Simulation summary

Compound, Symmetry, System, Functional, Ionization energy [eV]
Au₂BaAs₄, Fddd, (001) surface plane, r2SCAN+rVV10, 2.81
SrLiP, P6₃/mmc, (101̄0) surface plane, r2SCAN+rVV10, 3.20